## spinel SnGe2N4
PET-MAD-S 1.6 (machine-learned potential) results
energy of mixing from Ge3N4 and Sn3N4 in the Fd-3m structure: 36.81 meV/atom
Poisson's ratio (Hill average): 0.245
Vickers hardness (empirical estimate): 19.69 GPa
longitudinal speed of sound in a polycrystal: 7.465 km/s
transverse speed of sound in a polycrystal: 4.338 km/s
elastic Debye temperature: 645.2 K